Computed values

Ir₄Fe₅ (space group I4/mmm), dilute Li impurity / r²SCAN / lithium heat of solution: 0.01 eV / heat of solution of lithium at its solubility limit: 0.35 eV / ΔV per Li atom: -1.8 Å^3
Gd2Ti2O7 (space group Fd-3m), U: 5, valence: 3 / r2SCAN+U, with Gd³⁺ and U = 5 eV / r2SCAN+U energy of the highest occupied 4f state: -5.2 eV / lowest-lying empty 4f level position calculated with r2SCAN + Hubbard U: 6.6 eV
SnMg₂GeN₄ (space group Pmn2₁), Al interstitial defect / a hydrogen-like model (on r2SCAN's band mass) (remark: a hydrogen-like estimate) / donor ionization energy: 0.03 eV
Y₄As₃(0001) surface (space group R-3m) / RPBE / O adsorption energy (RPBE): -3.584 eV